## OsRuB4 (space group #25), (001)-plane biaxial strain: -2%
DFT (PBEsol) results
mean atomic volume: 8.7 Å³/atom

## Li6O2ClBr (space group P4/mmm)
DFT (LDA) results
elastic constant C33: 110.5 GPa
elastic constant C44: 47.48 GPa
Poisson's ratio (Hill): 0.214
polycrystalline longitudinal sound velocity: 6.590 km s⁻¹
speed of sound (shear waves, polycrystal): 3.975 km s⁻¹
Debye temperature (elastic): 580.2 K

## Fe2CoPt (space group #65), lattice parameters set to Fe2CoNi values
DFT (PBE) results
total magnetic moment per atom: 1.71 μ_B/atom

## GeSiN2O (space group #4), uniaxial strain ∥ [010]: -2%
DFT (PBEsol) results
lattice constant a: 5.405 angstrom
cell length b: 4.901 angstrom
c: 5.416 angstrom
ρ_calc: 3.751 g/cc
mean distance to the closest neighbouring atom: 1.705 angstrom
d_min(O–first shell): 1.644 angstrom